First-principles data

With derived from the RPA on formation and cohesion (on PBEsol's orbitals), we obtain for LiGaGe [P63mc] a formation energy per lithium atom in the random phase approximation of -0.91 eV.